First-principles data

Formula	Symmetry	Case	Functional	Remark	Result
zinc blende AlSb	-	point defect As_i	r2SCAN+rVV10 with HSE06 band edges	a lower state may be missing; spin-orbit coupling matters here, and is left out; a charge may not be stable	transition level above valence band (+1/0) 0.66 eV; transition level below conduction band (+1/0) 1.09 eV; transition level above valence band (0/-1) 0.78 eV; transition level below conduction band (0/-1) 0.98 eV
beta-Si3N4	-	nearest-neighbor Ge_Si–V_Si pair, most stable configuration of each charge state	hybrid DFT (HSE06)	the supercell may bias an open shell's anisotropy; not checked against measurements	slope of the formation energy with tensile biaxial strain in the (001) plane (charge -1, Fermi level at the valence band top) -4 meV/%; slope of the formation energy with tensile strain under uniaxial stress along [100] (charge -1, Fermi level at the valence band top, minimum over orientations) -57 meV/%; slope of the formation energy with tensile strain under uniaxial stress along [100] (charge -1, Fermi level at the valence band top, maximum over orientations) 105 meV/%
0.25 ML O(hcp)/Ru(0001)-(2×2)	-	C atom (bonded to 2 H, C and Ga; one of 3 alike) of intact adsorbed GaEt3, 0.99 nm⁻² coverage	r2SCAN on r2SCAN+rVV10 geometries	at best metastable, as a reacted form is lower	Bader charge of C (ground state) -0.35 e; Bader charge of C (with the core hole, counting its charge) -1.17 e; adsorbate's gain of Bader electrons with the core hole (which overstates the charge transfer) 0.37
hydroxylated (0001) surface of hexagonal La2O3 with 10.0 OH groups per nm²	-	aniline adsorbed, 1.20 nm² surface unit cell, gas-phase pressure of 10 Pa	transition-state theory on optB88-vdW//r2SCAN+rVV10	not checked against measurements; includes a rearrangement of the surface; the slab has a lower form; the surface has many forms, and lower ones may exist	log10 of the equilibrium fractional coverage by the intact molecule, ignoring reactions (250 °C) -3.7
the gas-phase dissociative electron attachment e⁻ + ZrF4(OMe2) → ZrF3(OMe2) + F⁻	-	-	B2GP-PLYP-D3(BJ)//ωB97X-D3(BJ)	not checked against measurements	thermochemical threshold energy at 0 K 3.43 eV
amorphous mixed oxide of indium, gallium and zinc in the atomic proportions 1:1:2	-	Ga atom (bonded to 4 O; 2.53 Å from the defect) at interstitial H (charge -1; as H on metal; nearest metals Zn at 1.7 Å, Zn at 1.7 Å, Ga at 2.5 Å, Zn at 3.0 Å and Ga at 3.2 Å)	LAK on r2SCAN geometries	such values missed their lab check; a learned potential made the glass; usually not the lowest form at this charge	quadrupole coupling C_Q of ⁷¹Ga -25.4 MHz
isolated system of one neutral selenium atom and one neutral zirconium atom	-	lowest state found, referenced to the free atoms	scalar-relativistic PBE0	not checked against measurements	interaction energy (1.3 Å apart) 47.50 eV; interaction energy (1.4 Å apart) 30.70 eV; interaction energy (1.5 Å apart) 18.73 eV; interaction energy (1.6 Å apart) 10.30 eV; interaction energy (1.8 Å apart) 0.652 eV; interaction energy (2 Å apart) -3.531 eV
non-crystalline In-Zn oxide of metal composition In:Zn = 1:1	-	In atom (bonded to 6 O; 3.51 Å from the defect) at interstitial H (charge -1; as a hydroxyl; nearest metals Zn at 2.0 Å, In at 2.4 Å, In at 2.7 Å, In at 2.7 Å and In at 3.0 Å)	DFT (r2SCAN)	not checked against measurements; a learned potential made the glass; metals trap two of the electrons, and in HSE06 such forms are almost never as stable as charge +1; without the cell's charged background, about 0.2 eV higher per unit of positive charge; with the core hole its sign may differ	initial-state In 1s binding-energy shift (relative to its element's mean in the defect-free film) 0.07 eV; initial-state In 1s binding-energy shift (relative to the same atom without the defect) -0.05 eV
gas-phase reaction SiH3I → SiH3 + I	-	-	ωB97M(2)//PBE0-D3(BJ)	not checked against measurements	reaction enthalpy at 298 K 308.7 kJ/mol
a shorted capacitor of wurtzite Al0.67Sc0.33N (0001) between Al(111) electrodes	-	8 cation planes thick, ordered alloy with zigzag chains of the rarer cation, fcc Al strained to fit the film, abrupt single-domain model, at the interface that the polarization points toward	r2SCAN+rVV10	not checked against measurements; an electrode reconstructed	distance from the film's outermost cations to the electrode's first plane 2.69 Å; buckling of the electrode's first plane 0.09 Å; Bader charge of the nearer half of the electrode -2.96 e/nm²; mean Bader charge of the film's outermost N -2.24 e; greatest height of the film's N beyond its outermost cations -0.52 Å
second transition state in the aqueous cleavage of the Si-H bond of Si(OH)2F-H by HF	-	3 further explicit waters, etchant at 1 mol/L, associative path; at this point: Si-H breaks and H transfer	ωB97M-V/SMD//B3LYP-D4	-	Si-H Wiberg bond order (bond to the leaving group) 0.33; intrinsic atomic orbital charge on the central Si 1.92 e; intrinsic atomic orbital charge on the leaving H -0.24 e
Hf0.5Zr0.5O2, o-phase, Pbca, antipolar	-	epitaxially strained to the (111) plane of the polar phase at +2% biaxial strain, in its own lowest-energy orientation, single Hf16Zr16O64 SQS	r2SCAN+rVV10	not checked against measurements	shortest edge of the pseudocubic cell 5.067 Å; middle edge of the pseudocubic cell 5.103 Å; longest edge of the pseudocubic cell 5.285 Å
HfO2	Pca21	vacancy of Hf, in its lowest form at each charge	hybrid DFT (HSE06)	a doubtful state; an unsure charge correction; not checked against measurements	relaxation volume (charge -4, Fermi level at the valence band top) 11.3 Å³; relaxation volume (charge -4, Fermi level at the conduction band bottom) 5.7 Å³
wz-AlN:Ca,Zr with 25% Ca and 25% Zr as percentages of all cation sites	-	stress-free, Al24Ca12Zr12N48 SQS supercell, one configuration, monodomain	hybrid DFT (HSE06)	not checked against measurements	piezoelectric constant e33 2.78 C/m²; piezoelectric constant e31 -0.51 C/m²; piezoelectric constant e15 -0.27 C/m²; piezoelectric constant e31,f of a clamped film -2.55 C/m²
C54 TiSi2	Fddd	As migration by the vacancy mechanism, path: the lowest for long-range travel along one line, on Si's site, paired with a vacancy of Si	DFT (PBEsol)	not checked against measurements	migration barrier 0.90 eV
Mo(110) (clean surface)	-	benzotriazole adsorbed, slab cell with a surface area of 1.12 nm²	transition-state theory on r2SCAN+rVV10	-	Arrhenius activation energy of molecular desorption (250 °C) 4.14 eV; log10 of the prefactor of molecular desorption in s⁻¹ (250 °C) 19.5; log10 of the rate constant of molecular desorption in s⁻¹ (150 °C) -29.9; log10 of the rate constant of molecular desorption in s⁻¹ (250 °C) -20.4; log10 of the rate constant of molecular desorption in s⁻¹ (350 °C) -14.0; log10 of the rate constant of molecular desorption in s⁻¹ (450 °C) -9.5